HSE06 run on O_i at the a-SiO₂/a-InGaZnO₄ interface (model no. 2), 1.1 Å into the amorphous SiO2 from interface 2, bonded to 1 In + 1 O at charge +1, bonded to 3 In at charge -2 (remark: one site in one model; the defect moves or rebonds away from this site; its depth differs with its charge; this method missed its lab check; includes rebonding) finished: vertical level above valence band of amorphous InGaZnO4 (charge +1 to 0) = 3.01 eV, relaxation energy after the vertical transition (charge +1 to 0) = 1.78 eV, mass-weighted displacement ΔQ between the charge states (+1/0) = 15.1 amu^½ Å